We ran DFT-HSE06 on the MgRhSb (110) surface [F-43m] (6.6-Å-thick slab) and found that its work function Φ is 4.27 eV.
When the AlCuIrZr (110) surface [F-43m] (8.9-Å-thick slab) is calculated with DFT (LDA), the work function Φ is 3.76 eV.
We ran AM05 on the CuIn3La3Pt2 (10-10) surface [P-62m] (6.7-Å-thick slab) and found that its work function Φ is 2.10 eV.
When the Fe4Pd4Rh (110) surface [I4/mmm] (11.2-Å-thick slab) is calculated with DFT-PBEsol, the work function Φ is 4.66 eV.
When the STeY2 (11-20) surface [R3m] (9.9-Å-thick slab) is calculated with DFT-HSE06, the work function Φ is 3.17 eV.
We ran optB86b-vdW on a 2D sheet of MoNbS4 (+4% in-plane biaxial strain) and found that its work function Φ is 6.26 eV.
We ran DFT-HSE06 on a (100) thin film of CTi2 (~10 Å thick) and found that its work function Φ is 2.49 eV.
We ran DFT-r2SCAN on the SnYbZn (10-10) surface [P63mc] (11.9-Å-thick slab) and found that its work function Φ is 4.52 eV.
We ran vdW-DF-C09 on the Hf3OZn (110) surface [Cmcm] (9.6-Å-thick slab) and found that its work function Φ is 3.09 eV.
We ran r2SCAN+SOC on the CaPPt (001) surface [P213] (9.3-Å-thick slab) and found that its work function Φ is 3.91 eV.
When a sheet of NbSn2S6 is calculated with optB88-vdW, the work function Φ is 6.05 eV.
When the Co4FeNi8 (001) surface [C2/m] (10.1-Å-thick slab) is calculated with DFT (LDA), the work function Φ is 4.20 eV.